amorphous SiO2 with 4.1 OH per nm², tetrakis(dimethylamido)hafnium adsorbed on a full inhibitor layer of pivalic acid (bound by tBuCOOH + OH* → C5H9O2* + H2O; 2.8 per nm²), 1.45 nm² cell / HSE06-D3(BJ)//r2SCAN+rVV10 (remark: not checked against measurements; one patch of a glass that a learned potential made; the slab has a lower form) / molecular adsorption energy (negative if bound): -0.76 eV
clean W(110), tetrakis(tert-butoxo)hafnium adsorbed on a full inhibitor layer of butylphosphonic acid (bound by BuPO3H2 → PC4H10O3* + ½ H2; 5.4 per nm²), less one molecule per cell,, 1.48 nm² cell / rev-vdW-DF2//r2SCAN+rVV10 (remark: not checked against measurements; the reference layer relaxed to a lower form) / molecular adsorption energy (negative if bound): -0.68 eV